Simulation summary

DFT (r2SCAN) run on YSc(BO3)2 (R-3) finished: electron eff. mass (ab plane) = 1.9 m₀, electron effective mass along [001] = 2.2 m₀
r2SCAN+rVV10 run on AgNb₂PS₁₀ (C2/c, #15) finished: electron m* (∥ b) = 0.73 m₀, electron effective mass along [001] = 1.2 m₀, electron effective mass perpendicular to the bc plane = 25 m₀
DFT (r2SCAN) run on LaPuZn₂As₂O₂ (P4mm, #99) finished: electron eff. mass (ab plane) = 3.4 m₀, electron effective mass along [001] = 7.1 m₀
r2SCAN+rVV10 run on CuC₁₂N₄H₈Br₂ (P1̄, #2) finished: effective electron mass at 15° to the [11̄1̄] direction = 8.8 m₀, effective electron mass at 21° to the [111] direction = 30 m₀
DFT (r2SCAN) run on copper(II) fluoride (CuF₂) (Pbca, #61) finished: electron m* (∥ b) = 3.2 m₀, electron effective mass along [001] = 27 m₀, electron effective mass along a = 44 m₀
r2SCAN+U+rVV10 run on manganese tetrafluoride (MnF₄) (C2/c, #15) finished: electron effective mass along [001] = 0.77 m₀
r2SCAN+U+rVV10 run on CsBiMnCl₆ (P312, #149) finished: electron eff. mass (ab plane) = 1.4 m₀, electron effective mass along [001] = 4.0 m₀
r2SCAN+U run on MnSnTeO₆ (P321, #150) finished: electron eff. mass (ab plane) = 0.30 m₀, electron effective mass along [001] = 0.36 m₀
DFT (r2SCAN) run on RbRhH4 (P-1) finished: effective electron mass at 14° to the a direction = 0.55 m₀, effective electron mass at 13° to the [011] direction = 1.5 m₀, effective electron mass at 11° to the [11̄1] direction = 2.2 m₀
r2SCAN+rVV10 run on C₁₆H₁₅N₃OS (P1̄, #2) finished: effective electron mass at 3° to the [101̄] direction = 1.6 m₀, effective electron mass at 24° to the a direction = 3.3 m₀, electron effective mass m* along a direction tilted 7° from the reciprocal axis b* = 17 m₀
r2SCAN+rVV10 run on C₁₃H₁₁N (Pc, #7) finished: electron effective mass perpendicular to the bc plane = 2.0 m₀, electron effective mass along [001] = 5.3 m₀, electron m* (∥ b) = 40 m₀
DFT (r2SCAN) run on Sr₄RhTaO₈ (Cmmm, #65) finished: electron effective mass along a = 0.32 m₀, electron effective mass along [001] = 0.32 m₀